Q: What does HISS give for an O dangling bond (backed by one Si) with Cl in place of the O near the interface of SiO2 on Si(001) (model 2) (3.8 Å into the amorphous SiO2 from interface 2) (remark: one site in one model; shallow levels aren't counted)?
A: The stable defect charge state q from VBM to CBM of Si is 0.00 e.

Task: estimate the HSE06 result for the Si-Si + O complex at a regular bond near the Si4O5N2/Si(001) interface (0.1 Å into the a-Si4O5N2 from interface 2) (remark: one site in one model; shallow levels aren't counted; the defect moves or rebonds away from this site).
Answer: stable defect charge state q from VBM to CBM of Si 0.00 e